DFT results

Crystal & Symmetry & Theory & Density of states within about 0.2 eV of the Fermi level [states/eV per atom] & Mean Fermi velocity [10⁵ m/s] & Shear modulus (Hill average) [GPa] & Young's modulus (Hill average) [GPa] & Elastic constant C11 [GPa] & Elastic constant C12 [GPa] \\
\hline
TiRhCoAl & P4mm, no. 99 & PBEsol & 0.629 & 2.685 & 73.52 & 196.7 & 255.4 & 190.9 \\